{"formula": "Ta2V3Ga", "sg": "P63/mmc", "xc": "r²SCAN", "Fermi velocity vF [10⁵ m/s]": 2.53}
{"formula": "LaMo₆Se₈", "sg": "R-3", "xc": "r²SCAN+rVV10", "volume per atom [Å³/atom]": 20.9}
{"formula": "Bi2GeSe4", "sg": "R-3m", "xc": "derived from perturbation theory for the dielectric response (r²SCAN)", "largest principal refractive index": 4.67, "mean Born effective charge Z* of germanium [e]": 5.14}
{"formula": "Cs₃AlF₆", "sg": "Fm-3m", "xc": "HSE", "formation enthalpy [eV per atom]": -3.25}